First-principles data

Within r2SCAN, Sn8O5(PO4)2 [No. 12] is found to have an elastic shear modulus of 23.3 GPa, a Young's modulus E of 55.1 GPa, a Poisson ratio of 0.18, a mass per unit volume of 5.39 g/cm^3, a bulk modulus of elasticity of 26.7 GPa and a universal anisotropy index A^U of 0.96.